Simulation summary

Sn3Zn8PbO16 (space group P2, No. 3); r2SCAN+rVV10; shear modulus 61 GPa; elastic modulus 163 GPa
Al; DFT (r2SCAN); shear modulus 42 GPa; elastic modulus 110 GPa [expt.: shear modulus 26 GPa (bulk), Young's modulus 70 GPa (bulk)]
Ho2SeS2 (space group C2/c, No. 15); r2SCAN+rVV10; shear modulus 28 GPa; elastic modulus 74 GPa
Bi2Si2O7 (space group Aea2, No. 41); DFT (r2SCAN); shear modulus 49 GPa; elastic modulus 122 GPa
Ga2RuCoLu2 (space group Pmc21, No. 26); DFT (r2SCAN); shear modulus 41 GPa; elastic modulus 108 GPa
BaSm2ZnSe5 (space group I4/mcm); r2SCAN+rVV10; shear modulus 32 GPa; elastic modulus 81 GPa
Cu3Pt5Li (space group P-3m1, No. 164); DFT (PBEsol); shear modulus 85 GPa; elastic modulus 226 GPa
VTi5Hf3 (space group P-62m, No. 189); DFT (r2SCAN); shear modulus 55 GPa; elastic modulus 140 GPa
Sc5GeNb18S36 (space group P312); DFT (r2SCAN); shear modulus 61 GPa; elastic modulus 149 GPa
Sr2YNbO6 (space group P21/c); DFT (PBEsol); shear modulus 75 GPa; elastic modulus 192 GPa
NiTaB (space group Pnma, No. 62); DFT (r2SCAN); shear modulus 186 GPa; elastic modulus 461 GPa
V7TaAl6Ga3Zn14CuN32 (space group P1, No. 1); DFT (r2SCAN); shear modulus 79 GPa; elastic modulus 206 GPa
Re4Au3PdN8 (space group P63/mmc, No. 194); DFT (r2SCAN); shear modulus 121 GPa; elastic modulus 317 GPa
Th2Y7C3N3F6 (space group P3m1, No. 156); DFT (r2SCAN); shear modulus 78 GPa; elastic modulus 196 GPa
CuTe (space group P63mc, No. 186); r2SCAN+rVV10; shear modulus 11 GPa; elastic modulus 30 GPa
W2ZrO8 (space group P-1, No. 2); r2SCAN+rVV10; shear modulus 57 GPa; elastic modulus 137 GPa
ThOs2P2 (space group Pnma); r2SCAN+rVV10; shear modulus 132 GPa; elastic modulus 331 GPa
SbTe2 (space group R-3m, No. 166); r2SCAN+D4; shear modulus 13 GPa; elastic modulus 34 GPa
βII-FeLi2SiO4; r2SCAN+U; shear modulus 48 GPa; elastic modulus 124 GPa
TcTmN2 (space group Pnma, No. 62); DFT (r2SCAN); shear modulus 160 GPa; elastic modulus 394 GPa
Zr4RbO2N3 (space group P-3m1, No. 164); DFT (r2SCAN); shear modulus 107 GPa; elastic modulus 266 GPa
HfMgGe3O9 (space group R-3, No. 148); DFT (r2SCAN); shear modulus 123 GPa; elastic modulus 311 GPa
Ta2MgO6 (space group P-31m, No. 162); DFT (r2SCAN); shear modulus 71 GPa; elastic modulus 182 GPa
Fe7Al2Si4 (space group P6/mmm); DFT (r2SCAN); shear modulus 87 GPa; elastic modulus 221 GPa